DFT results

Task: estimate the r2SCAN+U+rVV10 result for CaMnSn2Br8 (space group P2/m).
Answer: hole mass 19° off [101] 0.44 m0, hole mass 22° off [10−1] 1.6 m0 and m_h* (∥ b) 9.3 m0

Task: estimate the DFT-r2SCAN result for Cs2Zn3O4 (space group Ibam).
Answer: m_h* (∥ b) 2.6 m0, effective hole mass parallel to a 2.9 m0 and m_h* (∥ c) 4.9 m0

Task: estimate the DFT-r2SCAN result for K4Zn2GeSi (space group Amm2).
Answer: effective hole mass parallel to a 0.81 m0, m_h* (∥ b) 0.93 m0 and m_h* (∥ c) 2.5 m0

Task: estimate the r2SCAN+rVV10 result for Cs3CaCd2Br9 (space group P-3m1).
Answer: m_h (∥ ab) 1.9 m0 and m_h* (∥ c) 2.0 m0

Q: What does r2SCAN+U give for MnW3(PO4)6 (space group R3)?
A: The m_h (∥ ab) is 11 m0 and the m_h* (∥ c) is 6.6 m0.

Q: What does r2SCAN+rVV10 give for KEuPS4 (space group Pnma)?
A: The m_h* (∥ b) is 19 m0.

Q: What does r2SCAN+rVV10 give for C24H23BrO3 (space group P1)?
A: The m_h* (∥ b) is 4.8 m0 and the hole effective mass at 9° from the normal to the bc plane is 8.0 m0.

Task: estimate the r2SCAN+rVV10 result for RbTlCu2I4 (space group I222).
Answer: m_h* (∥ c) 3.1 m0, m_h* (∥ b) 6.1 m0 and effective hole mass parallel to a 6.2 m0

Task: estimate the r2SCAN+rVV10 result for (O2)ZrF5 (space group Cmmm).
Answer: m_h* (∥ b) 0.93 m0, m_h* (∥ c) 6.7 m0 and effective hole mass parallel to a 18 m0

Task: estimate the DFT-r2SCAN result for Y2Sc4C3S3 (space group C2/c).
Answer: effective mass of holes along c* 0.41 m0, effective hole mass parallel to a 0.46 m0 and m_h* (∥ b) 0.46 m0

Q: What does DFT-r2SCAN give for CeNF (space group R-3m)?
A: The m_h (∥ ab) is 1.0 m0.

Q: What does DFT-r2SCAN give for Sr2La2O5 (space group Cmce)?
A: The m_h* (∥ b) is 1.4 m0, the m_h* (∥ c) is 1.7 m0 and the effective hole mass parallel to a is 24 m0.

Task: estimate the DFT-r2SCAN result for Ca2H3Br (space group P-3m1).
Answer: m_h (∥ ab) 0.20 m0 and m_h* (∥ c) 2.1 m0

Q: What does r2SCAN+rVV10 give for CsTl2AgBr4 (space group Cmcm)?
A: The m_h* (∥ c) is 0.71 m0, the effective hole mass parallel to a is 0.88 m0 and the m_h* (∥ b) is 1.9 m0.

Q: What does r2SCAN+U give for WPO5 (space group P2_12_12_1)?
A: The effective hole mass parallel to a is 0.58 m0, the m_h* (∥ b) is 8.6 m0 and the m_h* (∥ c) is 47 m0.

Task: estimate the r2SCAN+rVV10 result for RbSnS4 (space group P2_1/c).
Answer: m_h* (∥ b) 1.0 m0, hole effective mass at 21° from the normal to the bc plane 1.1 m0 and hole mass 5° off [10−1] 5.0 m0